DFT-PBE run on HfReSi in P-62m finished: modulus of rigidity (G) = 135.2 GPa, Young modulus = 336 GPa
r2SCAN+rVV10 run on CsBeVS₄ in I4̄ finished: modulus of rigidity (G) = 13.7 GPa, Young modulus = 33.7 GPa
DFT-PBE run on TiMoN2 in R-3m finished: modulus of rigidity (G) = 143.6 GPa, Young modulus = 373 GPa
DFT-r2SCAN run on PbMnF6 in R-3m finished: modulus of rigidity (G) = 24 GPa, Young modulus = 65 GPa
DFT-r2SCAN run on Pt₂Si in I4/mmm, spin-restricted finished: modulus of rigidity (G) = 75 GPa, Young modulus = 203 GPa
r2SCAN+rVV10 run on Mg5TeO6(TeO3)2 in P1 finished: modulus of rigidity (G) = 34 GPa, Young modulus = 82 GPa
DFT-r2SCAN run on GdCuOSe in P4/nmm finished: modulus of rigidity (G) = 39 GPa, Young modulus = 102 GPa
DFT-r2SCAN run on Li3Sc2S4Cl in R-3m finished: modulus of rigidity (G) = 36 GPa, Young modulus = 88 GPa
DFT-r2SCAN run on La₂Au₂ZnSn in Pmc2₁ finished: modulus of rigidity (G) = 34 GPa, Young modulus = 88 GPa
DFT-PBE run on A15 Nb3Sn in Pm-3n finished: modulus of rigidity (G) = 30 GPa, Young modulus = 85 GPa; vs measured: Young's modulus = 130 GPa (A15, polycrystal, 300 K, reacted layer, about 1-2 at.% Cu, slightly Sn-poor, vibrating reed)
DFT-r2SCAN run on SrRhZn₂ in R3̄m finished: modulus of rigidity (G) = 27 GPa, Young modulus = 72 GPa
r2SCAN+rVV10 run on U2O5 in Pbam finished: modulus of rigidity (G) = 65.3 GPa, Young modulus = 173 GPa